Calculated properties

Q: What does r²SCAN give for Ba2WMoO8 (I-4)?
A: The dE_g/dP is -10.0 meV/GPa, the calculated hydrostatic deformation potential of the gap (dE_g/dlnV) is 0.63 eV, the calculated direct-gap volume deformation potential a<sub>V</sub> is -0.04 eV and the bulk modulus B is 63.1 GPa.

Task: estimate the r²SCAN result for Ba<sub>4</sub>Ge<sub>5</sub>Si<sub>2</sub> (P2/m).
Answer: DOS at the Fermi level 0.39 per eV per atom